Calculated properties

- Pm-3m RuAl(110) on Pbcn W2C(010): r2SCAN+rVV10 work of separation W<sub>sep</sub> 4.81 J m-2, smallest cross-interface atomic separation 2.04 Å, contact potential 0.11 eV
- GaN with an a-Sc<sub>0.7</sub>Ta<sub>0.3</sub>O<sub>1.8</sub> overlayer: r2SCAN with hybrid band edges (remark: a learned potential made the glass; this method failed a lab check: barrier for electrons) conduction band offset (Sc<sub>0.7</sub>Ta<sub>0.3</sub>O<sub>1.8</sub> relative to GaN) 1.499 eV
- ordered Al<sub>0.5</sub>In<sub>0.5</sub>As in P-4m2: HSE06 theoretical band gap with SOC 1.42 eV
- Pm-3m ZrRu(100) on Pmc21 AlInN2(010) [wurtzite (10-10)]: r2SCAN+rVV10 with HSE06 band edges (remark: this method failed a lab check: a barrier's change between two metals on one substrate) electron Schottky barrier 0.42 eV, hole Schottky barrier 2.10 eV
- MgB<sub>2</sub> contact to InAlP<sub>2</sub>(001): r2SCAN with HSE06 band edges (remark: this method failed its lab check) electron Schottky barrier 0.48 eV, hole Schottky barrier 1.75 eV
- crystalline Zr<sub>3</sub>HfN<sub>4</sub> deposited on a-HfO<sub>2</sub>, with 4.5 interfacial O atoms per nm²: r2SCAN with HSE06 band edges (remark: a learned potential made the glass; doubtful) hole Schottky barrier 3.865 eV
- C2/m Gd3BiO3(20-1) on R3m InSe(0001): r2SCAN+rVV10 work of separation W<sub>sep</sub> 0.93 J m-2, smallest cross-interface atomic separation 2.68 Å, interface dipole barrier -0.69 eV
- largely disordered Tl<sub>3</sub>Ir deposited on a-ZrO<sub>2</sub>, with 2 interfacial O atoms per nm²: r2SCAN (remark: a learned potential made the glass; this method failed its lab check) metal gate effective work function 4.628 eV
- trigonal Ta<sub>2</sub>C(10-10)/cubic BAs(110) stack: r2SCAN+rVV10 (remark: this method failed a lab check: work of separation) work of separation W<sub>sep</sub> 3.33 J m-2
- cubic Fe(110)/SiO<sub>2</sub>(110) [I-42d]: r2SCAN+rVV10 with HSE06 band edges (remark: this method failed a lab check: a barrier's change between two metals on one substrate) electron Schottky barrier 3.20 eV, hole Schottky barrier 4.63 eV
- orthorhombic InBr(110) grown on tetragonal Sr<sub>4</sub>P<sub>2</sub>O(001): r2SCAN+rVV10 with HSE06 band edges valence band offset (InBr relative to Sr<sub>4</sub>P<sub>2</sub>O) -1.23 eV, conduction band offset (InBr relative to Sr<sub>4</sub>P<sub>2</sub>O) -1.83 eV
- orthorhombic Sn<sub>2</sub>S<sub>3</sub>(001)/rhombohedral GeSb<sub>2</sub>Te<sub>4</sub>(0001) stack: r2SCAN+rVV10 work of separation W<sub>sep</sub> 0.25 J m-2, smallest cross-interface atomic separation 3.55 Å, interface dipole barrier 0.20 eV